[r2SCAN] orthorhombic Hg1 Pb1 Te4 Zn2 (space group Pmm2, no. 25), neutral Va_Te (next to 1 Hg, 1 Pb and 2 Zn), 32-atom cell, chemical potentials of the pure elements: formation energy = 1.09 eV
[MS0] orthorhombic As2 Cs2 Ge1 (space group Ibam, no. 72), neutral Va_Cs, 30-atom cell, chemical potentials of the pure elements (remark: doubtful: it includes the strain energy of another functional's geometry): formation energy = 2.00 eV
[PET-OMat-S (machine-learned potential)] tetragonal Ag1 Au5 Sb1 (space group P4/mmm, no. 123), neutral Va_Sb, 28-atom cell, chemical potentials of the pure elements: formation energy = 0.87 eV
[PBEsol] Ta2CoAl3 (space group P63/mmc), neutral Co vacancy, 36-atom cell, from the pure elements: formation energy = 2.29 eV
[SCAN+rVV10] trigonal Ge5 Sn1 (space group P3m1, no. 156), neutral Ge_Sn (site 1 of 2), Sn-rich limit, 48-atom supercell (remark: doubtful: it includes the strain energy of another functional's geometry): formation energy = -0.22 eV
[r2SCAN] Zr2GaSb3 (space group P-4m2), neutral Sb vacancy (9-fold site), 24-atom cell, from the pure elements: formation energy = 2.74 eV
[r2SCAN+D3(BJ)-ATM+SOC] trigonal Al1 In5 P4 Sb2 (space group P3m1, no. 156), neutral Va_P (site 1 of 4), 36-atom cell, chemical potentials of the pure elements (remark: doubtful: it includes the strain energy of another functional's geometry): formation energy = 2.28 eV
[PET-OMat-S (machine-learned potential)] In6GaAlN8 (space group P3m1), neutral He interstitial, 32-atom cell, from the pure elements: formation energy = 1.03 eV
[optB88-vdW] monoclinic Cd2 Hg1 Mg2 Te5 (space group C2, no. 5), neutral Va_Mg, 30-atom cell, chemical potentials of the pure elements (remark: doubtful: it includes the strain energy of another functional's geometry): formation energy = 3.12 eV
[HSE06] Y8GeSe3S3 (space group R-3m), neutral S interstitial, 30-atom cell, from the pure elements (remark: doubtful: it includes the strain energy of another functional's geometry): formation energy = -4.37 eV
[mBEEF] CaSc2Pd2 (space group P4/mbm), neutral H interstitial, 30-atom cell, from the pure elements (remark: doubtful: it includes the strain energy of another functional's geometry): formation energy = -0.46 eV
[HSE06] orthorhombic Ba1 Ca1 O6 Sn2 (space group Pmn21, no. 31), neutral Va_O (site 1 of 4), 40-atom cell, chemical potentials of the pure elements: formation energy = 4.31 eV
[MACE-MPA-0 (machine-learned potential)] rhombohedral Al3 Ga1 In4 Sb8 (space group R3m, no. 160), neutral Ga_In (site 1 of 2), 32-atom cell, chemical potentials of the pure elements: formation energy = -0.09 eV
[r2SCAN+SOC] monoclinic Nb5 Ta2 (space group C2/m, no. 12), neutral Va_Ta, Nb-rich limit, 28-atom supercell (remark: doubtful: it includes the strain energy of another functional's geometry): formation energy = 3.14 eV
[r2SCAN] tetragonal Ir4 Si1 Zn3 (space group I4/mmm, no. 139), neutral Ir_Zn (14-fold site), 32-atom cell, chemical potentials of the pure elements (remark: doubtful): formation energy = 1.84 eV
[r2SCAN] Hf2V2C3N (space group Pmmm), neutral V vacancy (next to 4 C and 2 N), 32-atom cell, from the pure elements: formation energy = 3.44 eV
[r2SCAN+D3(BJ)] monoclinic Hf1 Se3 Te1 Zr1 (space group Pm, no. 6), neutral Se_Te (next to 1 Hf and 2 Zr), 24-atom cell, chemical potentials of the pure elements: formation energy = -0.82 eV
[HSE06] SrPtAu11 (space group P-1), neutral H interstitial, 26-atom cell, from the pure elements (remark: doubtful: it includes the strain energy of another functional's geometry): formation energy = 0.41 eV
[PBEsol] monoclinic Ag3 Al1 (space group C2/c, no. 15), neutral Va_Ag (next to 9 Ag and 3 Al), Ag-rich limit, 32-atom supercell: formation energy = 0.82 eV
[HSE06] tetragonal Cl1 Lu1 O4 Sb2 (space group P4/mmm, no. 123), neutral Va_Cl, 32-atom cell, chemical potentials of the pure elements (remark: doubtful: it includes the strain energy of another functional's geometry): formation energy = 2.73 eV
[r2SCAN] orthorhombic Al13 Mg3 (space group Amm2, no. 38), neutral Va_Al (site 7 of 7), Mg-rich limit, 32-atom supercell: formation energy = 0.98 eV
[r2SCAN] orthorhombic B4 Fe1 Hf1 (space group Cmmm, no. 65), neutral Va_B (site 3 of 3), 24-atom cell, chemical potentials of the pure elements: formation energy = 2.07 eV
[r2SCAN+rVV10] CrAlSe3 (space group Cmc21), neutral Se-on-Al antisite, 30-atom cell, from the pure elements: formation energy = 4.00 eV
[PBEsol] triclinic Cd5 Hg2 S8 Zn1 (space group P1, no. 1), neutral Hg_Cd (site 4 of 5), 32-atom cell, chemical potentials of the pure elements: formation energy = 0.91 eV